Relaxed structures from a DFT study of F2 adsorbed on bare wurtzite ZnO(10-10)

They can include metastable forms and reference structures, such as a clean host or a free molecule. Learned potentials proposed many of the starting structures, and made any amorphous part.

A slab (F2O64Zn64), relaxed in r2SCAN+rVV10 with the first 64 atoms held:
130
Lattice="12.9027 0 0 0 10.3924 0 0 0 26" pbc="T T F"
O 1.611 1.972 5
O 4.837 1.972 5
O 8.062 1.972 5
O 11.288 1.972 5
O 1.611 7.168 5
O 4.837 7.168 5
O 8.062 7.168 5
O 11.288 7.168 5
Zn 1.607 0.163 5.344
Zn 4.833 0.163 5.344
Zn 8.059 0.163 5.344
Zn 11.284 0.163 5.344
Zn 1.607 5.359 5.344
Zn 4.833 5.359 5.344
Zn 8.059 5.359 5.344
Zn 11.284 5.359 5.344
Zn 3.224 2.578 5.815
Zn 6.45 2.578 5.815
Zn 9.675 2.578 5.815
Zn 12.901 2.578 5.815
Zn 3.224 7.774 5.815
Zn 6.45 7.774 5.815
Zn 9.675 7.774 5.815
Zn 12.901 7.774 5.815
O 3.22 4.541 5.964
O 6.446 4.541 5.964
O 9.671 4.541 5.964
O 12.897 4.541 5.964
O 3.22 9.737 5.964
O 6.446 9.737 5.964
O 9.671 9.737 5.964
O 12.897 9.737 5.964
O 0.003 1.941 7.765
O 3.228 1.941 7.765
O 6.454 1.941 7.765
O 9.68 1.941 7.765
O 0.003 7.137 7.765
O 3.228 7.137 7.765
O 6.454 7.137 7.765
O 9.68 7.137 7.765
Zn -0.001 5.179 7.878
Zn 3.225 5.179 7.878
Zn 6.45 5.179 7.878
Zn 9.676 5.179 7.878
Zn -0.001 10.376 7.878
Zn 3.225 10.376 7.878
Zn 6.45 10.376 7.878
Zn 9.676 10.376 7.878
Zn 1.616 2.556 8.675
Zn 4.841 2.556 8.675
Zn 8.067 2.556 8.675
Zn 11.293 2.556 8.675
Zn 1.616 7.752 8.675
Zn 4.841 7.752 8.675
Zn 8.067 7.752 8.675
Zn 11.293 7.752 8.675
O 1.612 4.53 8.758
O 4.838 4.53 8.758
O 8.064 4.53 8.758
O 11.289 4.53 8.758
O 1.612 9.726 8.758
O 4.838 9.726 8.758
O 8.064 9.726 8.758
O 11.289 9.726 8.758
O 1.647 1.878 10.529
O 11.258 1.878 10.528
O 1.608 7.127 10.549
O 11.298 7.127 10.549
O 4.845 1.944 10.561
O 8.061 1.944 10.561
O 4.828 7.148 10.569
O 8.078 7.148 10.57
Zn 1.606 10.303 10.646
Zn 11.298 10.303 10.646
Zn 4.832 10.358 10.637
Zn 8.073 10.358 10.637
Zn 1.582 5.158 10.674
Zn 4.812 5.174 10.653
Zn 8.093 5.174 10.653
Zn 11.322 5.158 10.674
Zn 0.002 2.555 11.339
Zn 3.214 2.608 11.412
Zn 6.453 2.609 11.431
Zn 9.692 2.608 11.412
O 0.001 4.441 11.422
Zn 6.453 7.79 11.435
O 6.452 4.567 11.538
Zn 3.184 7.758 11.486
Zn 9.722 7.758 11.486
O 0.001 9.653 11.508
O 3.237 9.727 11.544
O 9.667 9.728 11.544
O 6.452 9.755 11.545
O 3.215 4.558 11.589
O 9.689 4.558 11.589
Zn 0.002 7.645 11.582
O 0.001 1.811 13.221
O 3.216 1.951 13.322
O 9.691 1.952 13.322
O 6.453 1.988 13.362
O 0.002 7.175 13.428
O 3.2 7.167 13.377
O 6.453 7.175 13.364
O 9.706 7.167 13.378
Zn 0.001 10.239 13.417
Zn 6.452 0.02 13.475
Zn 6.453 5.213 13.477
Zn 3.21 10.379 13.462
Zn 9.695 10.379 13.462
Zn 3.104 5.234 13.571
Zn 9.801 5.234 13.57
Zn 1.527 2.721 13.847
Zn 11.379 2.723 13.848
Zn 4.806 2.8 13.93
Zn 8.1 2.8 13.93
Zn 4.811 7.962 13.963
Zn 8.095 7.962 13.964
O 4.807 4.613 14.243
O 8.099 4.613 14.243
O 1.554 4.461 14.347
O 11.352 4.463 14.348
O 1.625 9.791 14.284
O 4.841 9.785 14.266
O 8.064 9.785 14.266
O 11.279 9.789 14.284
Zn 1.596 7.923 14.357
Zn 11.31 7.921 14.359
Zn 0.002 5.571 14.743
F 1.375 6.692 15.773
F 11.537 6.693 15.776

A slab (F2O64Zn64), relaxed in r2SCAN+rVV10 with the first 64 atoms held:
130
Lattice="12.9027 0 0 0 10.3924 0 0 0 26" pbc="T T F"
O 1.611 1.972 5
O 4.837 1.972 5
O 8.062 1.972 5
O 11.288 1.972 5
O 1.611 7.168 5
O 4.837 7.168 5
O 8.062 7.168 5
O 11.288 7.168 5
Zn 1.607 0.163 5.344
Zn 4.833 0.163 5.344
Zn 8.059 0.163 5.344
Zn 11.284 0.163 5.344
Zn 1.607 5.359 5.344
Zn 4.833 5.359 5.344
Zn 8.059 5.359 5.344
Zn 11.284 5.359 5.344
Zn 3.224 2.578 5.815
Zn 6.45 2.578 5.815
Zn 9.675 2.578 5.815
Zn 12.901 2.578 5.815
Zn 3.224 7.774 5.815
Zn 6.45 7.774 5.815
Zn 9.675 7.774 5.815
Zn 12.901 7.774 5.815
O 3.22 4.541 5.964
O 6.446 4.541 5.964
O 9.671 4.541 5.964
O 12.897 4.541 5.964
O 3.22 9.737 5.964
O 6.446 9.737 5.964
O 9.671 9.737 5.964
O 12.897 9.737 5.964
O 0.003 1.941 7.765
O 3.228 1.941 7.765
O 6.454 1.941 7.765
O 9.68 1.941 7.765
O 0.003 7.137 7.765
O 3.228 7.137 7.765
O 6.454 7.137 7.765
O 9.68 7.137 7.765
Zn -0.001 5.179 7.878
Zn 3.225 5.179 7.878
Zn 6.45 5.179 7.878
Zn 9.676 5.179 7.878
Zn -0.001 10.376 7.878
Zn 3.225 10.376 7.878
Zn 6.45 10.376 7.878
Zn 9.676 10.376 7.878
Zn 1.616 2.556 8.675
Zn 4.841 2.556 8.675
Zn 8.067 2.556 8.675
Zn 11.293 2.556 8.675
Zn 1.616 7.752 8.675
Zn 4.841 7.752 8.675
Zn 8.067 7.752 8.675
Zn 11.293 7.752 8.675
O 1.612 4.53 8.758
O 4.838 4.53 8.758
O 8.064 4.53 8.758
O 11.289 4.53 8.758
O 1.612 9.726 8.758
O 4.838 9.726 8.758
O 8.064 9.726 8.758
O 11.289 9.726 8.758
O 4.828 1.894 10.537
O 8.078 1.902 10.543
O 4.833 7.105 10.52
O 8.081 7.133 10.544
O 1.593 1.927 10.552
O 11.28 1.939 10.561
Zn 1.637 5.17 10.648
Zn 11.28 5.18 10.645
O 1.63 7.137 10.559
O 11.318 7.155 10.593
Zn 1.611 10.339 10.641
Zn 4.848 10.321 10.638
Zn 8.053 10.326 10.646
Zn 11.276 10.35 10.639
Zn 4.866 5.138 10.681
Zn 8.015 5.161 10.672
Zn 3.227 2.564 11.413
Zn 6.447 2.564 11.404
Zn 9.659 2.602 11.425
Zn 12.896 2.603 11.43
O 6.451 4.466 11.507
O -0.001 4.562 11.544
Zn 3.267 7.747 11.507
Zn 6.421 7.702 11.471
Zn 0.059 7.767 11.517
Zn 9.671 7.766 11.465
O 3.226 9.717 11.504
O 6.452 9.692 11.528
O 12.888 9.732 11.524
O 3.227 4.51 11.555
O 9.667 4.56 11.562
O 9.673 9.733 11.559
O 3.223 1.847 13.299
O 6.445 1.827 13.303
O 12.873 1.939 13.341
O 9.637 1.968 13.348
O 3.289 7.115 13.316
O 6.487 7.129 13.282
O 9.668 7.162 13.4
Zn 3.246 10.256 13.444
Zn 9.646 0.002 13.483
Zn 0.02 5.207 13.493
Zn 3.252 5.216 13.511
Zn 9.609 5.202 13.504
O 0.078 7.169 13.451
Zn 6.391 10.235 13.473
Zn 0 10.356 13.451
Zn 1.64 2.688 13.925
Zn 4.848 2.664 13.89
Zn 7.972 2.774 13.908
Zn 11.266 2.778 13.938
Zn 7.992 7.945 14.018
Zn 11.317 7.94 13.98
O 1.624 4.5 14.231
O 11.273 4.595 14.245
Zn 6.352 5.457 14.214
O 1.595 9.739 14.2
O 4.775 4.422 14.34
Zn 1.734 7.846 14.344
O 4.81 9.648 14.296
O 8.056 9.768 14.306
O 11.274 9.768 14.255
O 8.031 4.55 14.364
Zn 4.607 7.812 14.776
F 5.859 6.737 15.74
F 2.901 7.585 15.843

A slab (F2O64Zn64), relaxed in r2SCAN+rVV10 with the first 64 atoms held:
130
Lattice="12.9027 0 0 0 10.3924 0 0 0 26" pbc="T T F"
O 1.611 1.972 5
O 4.837 1.972 5
O 8.062 1.972 5
O 11.288 1.972 5
O 1.611 7.168 5
O 4.837 7.168 5
O 8.062 7.168 5
O 11.288 7.168 5
Zn 1.607 0.163 5.344
Zn 4.833 0.163 5.344
Zn 8.059 0.163 5.344
Zn 11.284 0.163 5.344
Zn 1.607 5.359 5.344
Zn 4.833 5.359 5.344
Zn 8.059 5.359 5.344
Zn 11.284 5.359 5.344
Zn 3.224 2.578 5.815
Zn 6.45 2.578 5.815
Zn 9.675 2.578 5.815
Zn 12.901 2.578 5.815
Zn 3.224 7.774 5.815
Zn 6.45 7.774 5.815
Zn 9.675 7.774 5.815
Zn 12.901 7.774 5.815
O 3.22 4.541 5.964
O 6.446 4.541 5.964
O 9.671 4.541 5.964
O 12.897 4.541 5.964
O 3.22 9.737 5.964
O 6.446 9.737 5.964
O 9.671 9.737 5.964
O 12.897 9.737 5.964
O 0.003 1.941 7.765
O 3.228 1.941 7.765
O 6.454 1.941 7.765
O 9.68 1.941 7.765
O 0.003 7.137 7.765
O 3.228 7.137 7.765
O 6.454 7.137 7.765
O 9.68 7.137 7.765
Zn -0.001 5.179 7.878
Zn 3.225 5.179 7.878
Zn 6.45 5.179 7.878
Zn 9.676 5.179 7.878
Zn -0.001 10.376 7.878
Zn 3.225 10.376 7.878
Zn 6.45 10.376 7.878
Zn 9.676 10.376 7.878
Zn 1.616 2.556 8.675
Zn 4.841 2.556 8.675
Zn 8.067 2.556 8.675
Zn 11.293 2.556 8.675
Zn 1.616 7.752 8.675
Zn 4.841 7.752 8.675
Zn 8.067 7.752 8.675
Zn 11.293 7.752 8.675
O 1.612 4.53 8.758
O 4.838 4.53 8.758
O 8.064 4.53 8.758
O 11.289 4.53 8.758
O 1.612 9.726 8.758
O 4.838 9.726 8.758
O 8.064 9.726 8.758
O 11.289 9.726 8.758
O 8.029 1.916 10.525
O 11.328 1.916 10.525
O 8.029 7.112 10.526
O 11.328 7.112 10.526
O 1.591 1.948 10.59
O 4.864 1.948 10.59
Zn 11.301 5.15 10.64
Zn 1.602 5.164 10.643
Zn 4.851 5.164 10.643
Zn 8.055 5.15 10.64
O 1.591 7.144 10.59
O 4.864 7.144 10.59
Zn 8.055 10.346 10.64
Zn 11.3 10.346 10.64
Zn 1.602 10.36 10.642
Zn 4.851 10.36 10.643
Zn 3.227 2.581 11.445
Zn 9.679 2.555 11.377
Zn 3.227 7.777 11.445
Zn 9.679 7.751 11.377
Zn 6.502 2.561 11.54
Zn 12.856 2.56 11.539
O 0.008 4.526 11.549
O 3.227 4.545 11.537
O 9.678 4.498 11.461
Zn 6.502 7.757 11.539
Zn 12.856 7.757 11.539
O 0.008 9.722 11.549
O 3.226 9.741 11.537
O 9.678 9.694 11.461
O 6.446 4.526 11.55
O 6.445 9.722 11.55
O 9.679 1.804 13.128
O 9.678 6.999 13.128
O 3.227 1.939 13.379
Zn 9.678 5.098 13.413
O 3.227 7.135 13.379
Zn 9.677 10.295 13.413
O 6.543 1.907 13.457
O 12.816 1.907 13.456
Zn 6.508 5.131 13.498
Zn 12.85 5.132 13.497
Zn 3.228 5.162 13.474
O 6.542 7.104 13.456
O 12.814 7.104 13.456
Zn 6.506 10.327 13.498
Zn 12.85 10.327 13.497
Zn 3.226 10.358 13.473
Zn 1.56 2.705 13.973
Zn 4.894 2.703 13.974
Zn 1.56 7.899 13.974
Zn 4.894 7.9 13.973
O 8.094 4.421 14.2
O 11.264 4.421 14.197
O 8.093 9.618 14.199
O 11.262 9.618 14.197
Zn 8.26 2.542 14.307
Zn 11.098 2.541 14.305
O 1.606 4.534 14.252
O 4.849 4.532 14.252
Zn 8.259 7.738 14.305
Zn 11.097 7.738 14.305
O 1.605 9.728 14.252
O 4.848 9.729 14.252
F 9.68 2.206 15.645
F 9.679 7.407 15.645
